First-principles data

According to r2SCAN+rVV10, the band of the rock of CH3 bonded to N (the 3rd highest in wavenumber of 3 such; 4 modes per cell) at the reacting site after the step Si-H* + HfCp(NMe2)3 → Si-Hf(C5H5)(NMe2)2* + HNMe2 on Si(100)-(2×1), with one H on each dimer atom (1.2 nm² cell) (remark: the product may have lower forms) has an intensity-weighted mean harmonic frequency of 1076 1/cm and a harmonic vibrational frequency upon H-to-D isotopic substitution of 828 1/cm.
At the r2SCAN+rVV10 level, the band of the O-H stretch of weakly hydrogen-bonded OH bonded to Si (the higher in wavenumber of 2 such; one mode per cell) at the reacting site after the step Hf-O-H* + HfCl4 → Hf-O-HfCl3* + HCl (earlier: HfCl4 binds at O-H and loses Cl as HCl, then H2O replaces the grafted group's Cl with OH, releasing HCl (three times)) on α-cristobalite SiO2(101) surface with 4.9 single silanol groups per nm² (cell area 1.6 nm²) (remark: such values missed their lab check in r2SCAN+rVV10; the product may have lower forms) shows a harmonic wavenumber of 3698 1/cm and a harmonic vibrational frequency upon H-to-D isotopic substitution of 2693 1/cm.